When a Zn atom (bonded to 4 O; to 5 O without the defect; 2.36 Å from the defect) at an O vacancy holding one H (charge -1; as H on metal; the missing O was bonded to 1 In and 3 Zn; nearest metals In at 1.6 Å, In at 1.8 Å, Zn at 2.0 Å, Zn at 3.6 Å and In at 3.9 Å) in amorphous phase of InGaZnO<sub>4</sub> (270 K/ps quench) is calculated with r2SCAN (remark: not checked against measurements; a learned potential made the glass; metals trap two of the electrons, and in HSE06 such forms are almost never as stable as charge +1; includes a lasting rearrangement of the glass; without the cell's charged background, about 0.2 eV higher per unit of positive charge; with the core hole its sign may differ), the initial-state zinc 1s core-electron binding energy minus its mean value in the film without defects is 0.29 eV and the defect-induced initial-state shift in the Zn 1s binding energy of the same atom is 0.67 eV.